Within r2SCAN, Ga3P2N (Cc) is found to have a calculated energy gap of 1.47 eV.
rock-salt NSc (-2.4% [110] uniaxial strain) was studied in PET-OMat-S (machine-learned potential), where its strain energy equals 8.085 meV atom⁻¹ and its uniaxial stress (+ tensile, − compressive) equals -9.490 GPa.
rhombohedral HfN5Ti2V2 (R-3m) (-0.8% [0001] uniaxial strain) was studied in PBEsol, where its N(E) within ~0.2 eV of E_F equals 0.497 states/eV per atom, its strain energy equals 0.703 meV atom⁻¹ and its uniaxial stress (+ tensile, − compressive) equals -2.855 GPa.
Within MACE-MPA-0 (machine-learned potential), orthorhombic C3Ta2V (Immm) (under biaxial strain of +2.4% in the (001) plane) is found to have a volume per atom of 10.9 A^3/atom.
Within PBE, cubic O4SiTi (F-43m) is found to have a maximum phonon frequency at Γ (simulation cell) of 1120 1/cm.
hexagonal GaP (P6_3/mmc) (under 1.5 GPa) was studied in LDA, where its N(E) within ~0.2 eV of E_F equals 0.178 states/eV per atom and its average electron speed at the Fermi level equals 3.166 10⁵ m/s.
tetragonal GePt2SiTi2 (P-4m2) was studied in AM05, where its E_f equals -0.93 eV/atom.
Within PBEsol, Ge5C (P2/m) is found to have a N(E) within ~0.4 eV of E_F of 0.135 states/eV per atom.
Within PBE, orthorhombic ordered NiGe0.5Si0.5 (Pmc2_1) (under biaxial strain of +0.5% in the (010) plane) is found to have a d_max from Si to its first coordination shell of 2.792 Å and an out-of-plane strain normal to (010) of -0.478 %.
Within PBEsol, orthorhombic C2Si2SnZr (Imm2) is found to have an E_f of 0.14 eV/atom.
trigonal AgGaSeTe (P3m1) was studied in PET-OMat-S (machine-learned potential) (remark: doubtful: it includes the strain energy of another functional's geometry), where its E_f equals -0.08 eV/atom.
monoclinic AsNb5P5Ta (Cm) (biaxially strained by +2.25% in the (010) plane, cell otherwise fixed) was studied in AM05, where its calculated energy gap equals 0.00 eV.
cubic CuGa (Pm-3m) was studied in PBE+D3(BJ)+SOC, where its N(E) within ~0.2 eV of E_F equals 0.348 states/eV per atom and its average electron speed at the Fermi level equals 10.53 10⁵ m/s.
HfTiNbN3 (P3m1) (-1.6% biaxial strain in the (0001) plane) was studied in PET-MAD-S 1.6 (machine-learned potential), where its volume per atom equals 10.5 A^3/atom.
Within rVV10, Pb2TiSnO6 (P4mm) (+2% uniaxial strain along [110]) is found to have a strain energy of 2.124 meV atom⁻¹.
Within PET-OMat-S (machine-learned potential), Hf2SiMoN4 (P4mm) is found to have a lowest optical phonon frequency at Γ (imaginary shown as negative) of -373.5 1/cm.